Calculated properties

LDA predicts that a free-standing 2D crystal of PbSe (-2% in-plane biaxial strain) has a VBM depth below vacuum of 4.32 eV.